{"formula": "orthorhombic ZrNb2Mo2 intermetallic", "sg": "Cmcm", "xc": "HSE03", "electronic DOS in a window of about ±0.2 eV centered on the Fermi energy [states/eV per atom]": 1.013}
{"formula": "trigonal cesium copper oxide (CsCu3O2)", "sg": "P-3m1", "case": "point defect Zn_Cu, sublattice concentration 1/18", "xc": "DFT (r2SCAN)", "net spin magnetisation per cell [μB]": 1, "highest spin moment of any atom [μB]": 0.168}
{"formula": "trigonal yttrium zirconium nitride (Y3Zr2N4)", "sg": "P-3m1", "case": "point defect V_N^{0} (site 1 of 2), 36-atom simulation cell", "xc": "DFT (PBEsol)", "electronic DOS in a window of about ±0.4 eV centered on the Fermi energy [states/eV per atom]": 0.440}
{"formula": "alpha-cristobalite SiO2", "sg": "P41212", "case": "(001) surface, 12.3 Å film", "xc": "hybrid DFT (HSE06)", "valence band maximum below the vacuum level [eV]": 9.26, "measured": "SiO2 (amorphous): ionisation energy 9.4 eV"}
{"formula": "orthorhombic In3Ga2PSb4", "sg": "Imm2", "case": "(100) slab, 6.6 Å slab", "xc": "DFT (PBEsol)", "surface energy σ [J m-2]": 0.49}
{"formula": "trigonal gold indium antimonide (Au7In6Sb2)", "sg": "P-3m1", "case": "(0001) slab, 18.7 Å slab", "xc": "HISS", "electron work function [eV]": 3.95}
{"formula": "Ti3Pt", "sg": "Pm-3n", "xc": "r²SCAN+SOC", "electronic DOS in a window of about ±0.4 eV centered on the Fermi energy [states/eV per atom]": 1.159}
{"formula": "Al7N2As5", "sg": "Cm", "case": "Cd substituting for Al (site 4 of 4), 1 in 14", "xc": "PET-OMat-S (machine-learned potential)", "substitution energy E_sub [eV]": 1.56}